Calculated properties

PBEsol predicts that CdAg (space group Pm-3m) (lattice fixed to that of MgAg) has an average nearest-neighbor distance ⟨dNN⟩ of 2.842 Å and an avg. NN distance at the Cd site (8 neighbors) of 2.842 Å.

PBE predicts that a 2D form of GeBi2Te4 (under an in-plane biaxial strain of +1.5%) has an average nearest-neighbor distance ⟨dNN⟩ of 3.056 Å, a vertical height h between the lowest and highest atoms of 11.19 Å, a shortest Te nearest-neighbour distance of 2.882 Å and a distance from tellurium to the furthest atom in its first coordination sphere of 3.366 Å.